DFT results

SnW2S8 (P-3m1); r2SCAN+D3(BJ); heat of formation: -0.23 eV per atom
Zn3HgSe4 (Pmm2); GGA-PBEsol; G_VRH: 24.09 GPa; modulus of elasticity (Hill average): 63.91 GPa; Hill-averaged Poisson ratio: 0.327; longitudinal wave speed c_L in a polycrystal: 3.885 km s⁻¹; polycrystalline transverse sound velocity: 1.972 km s⁻¹